## magnesium silver indium selenide (Mg2AgInSe4) (space group I-42m), at 3 GPa
DFT (PBEsol) results
remark: doubtful
mean electronic relative permittivity: 6.655
long-wavelength refractive index (mean over directions): 2.580

## RbCdSbF6 (space group P312)
r2SCAN+D3(BJ)-ATM results
mean electronic relative permittivity: 2.297
long-wavelength refractive index (mean over directions): 1.516
birefringence (extraordinary less ordinary index): -0.124

## InAl4SbAs4 (space group Imm2), +0.5% biaxial strain in the (001) plane
DFT (PBEsol) results
remark: doubtful
mean electronic relative permittivity: 11.05
long-wavelength refractive index (mean over directions): 3.325

## Cs3KAu2P2 (space group Pm)
r2SCAN meta-GGA results
remark: doubtful
mean electronic relative permittivity: 6.235
long-wavelength refractive index (mean over directions): 2.497

## Sr2LuSbO6 (space group C2/m), on the lattice of Sr2LuBiO6
r2SCAN+D3(BJ)-ATM results
mean electronic relative permittivity: 3.782
long-wavelength refractive index (mean over directions): 1.945

## francium potassium yttrium iodide (Fr2KYI6) (space group Fm-3m)
r2SCAN meta-GGA results
mean electronic relative permittivity: 3.120
long-wavelength refractive index (mean over directions): 1.766
birefringence (extraordinary less ordinary index): 0.000

## potassium palladium hydride (K2PdH2) (space group I4/mmm)
DFT (PBEsol) results
remark: doubtful
mean electronic relative permittivity: 6.218
long-wavelength refractive index (mean over directions): 2.494

## SrTa2S5O (space group Cm)
r2SCAN meta-GGA results
mean electronic relative permittivity: 7.165
long-wavelength refractive index (mean over directions): 2.677